DFT results

[r²SCAN+rVV10//rev-vdW-DF2] reaction Ru(CO)2* → Ru(CO)* + CO* on Ru/Si-terminated CsCl-type RuSi(110) precovered with 8.2 SiCl per nm², 0.97 nm² cell (remark: this method puts whole depositions too far uphill; the surface itself rearranges; the layer rearranges into a higher form than its reference, and a lower one may exist; the layer rearranges into a lower form than its reference; the layer has a lower arrangement that the search missed; the search may have missed a lower arrangement of the layer; the layer is metastable): reaction energy (each species adsorbed separately) = -3.08 eV
[rev-vdW-DF2 on r²SCAN+rVV10 geometries] a-Si:H with 10 at.% H (H₁₂Si₁₀₈ model), reaction Si-Si + CH3OH → Si-OCH3 + H-Si of one molecule with one Si-Si bond, lowest found in a search over such bonds (remark: the same calculation in r2SCAN+rVV10 missed its lab check on reaction energies; a learned potential made the glass; some cells of the glass have a lower form; includes a settling of the glass itself): reaction energy (from the free gas and the empty glass, negative if favourable) = -1.76 eV
[ωB97M-V//r²SCAN+rVV10] LiF(100) facet, ligand transfer F* + CF3COOH → CF3COO* + HF, which hands CF3COO to a top Li atom (originally bonded to 5 F), 1.18 nm² cell (remark: not checked against measurements; the ligand ends on another atom): reaction energy (from the separated reactants to the separated products) = 0.26 eV
[rev-vdW-DF2] the reaction hfac* + O* → CF3C(O)CC(CF3)O* + OH* on Ir(100), hfac: hexafluoroacetylacetonate (remark: not checked against measurements): reaction energy (each species adsorbed separately) = -0.19 eV